First-principles data

Calculations on an O atom (bonded to 2 Ga and 2 Zn at 1.89 to 2.08 Å) in amorphous InGaZnO4 (cooled at 270 K/ps) (defect-free, quenched sample 8) with DFT-r2SCAN (remark: such values missed their lab check; a learned potential made the glass) yield a C_Q(¹⁷O) of -2.42 MHz and an EFG asymmetry parameter η of 0.65.